First-principles data

Formula & Space group & Theory & Result \\
\hline
MnPd6As & P4/mmm & DFT-r2SCAN & interband imaginary permittivity ε″ at 3 eV 14; interband imaginary permittivity ε″ at 5 eV 6.1 \\
orthorhombic Sr$_{2}$HgP$_{2}$ (strontium mercury phosphide) & Cmc2$_{1}$ & r2SCAN+rVV10 & density of states effective mass for electrons 0.17 mₑ; effective density of states in the conduction band at room temperature 1.8e+18 per cm³; energy separation between the two lowest conduction bands 0.63 eV; effective mass of holes 0.40 mₑ; valence band DOS mass 0.52 mₑ; valence band effective density of states N$_{v}$ at room temperature 9.4e+18 per cm³ \\
orthorhombic Ba-Zn-Sn compound Ba$_{2}$Zn$_{3}$Sn$_{5}$ & Ibam & DFT-r2SCAN & ρ × λ (worst axis) 94.8 ×10⁻¹⁶ Ω m² \\
triclinic Ag$_{2}$TaV$_{2}$S$_{6}$ (silver tantalum vanadium sulfide) & P-1 & DFT-r2SCAN & hole eff. mass (14° from [1−10]) 1.3 mₑ; m$_{h}$ at 5° to [001] 1.8 mₑ; hole eff. mass (15° from [110]) 2.9 mₑ \\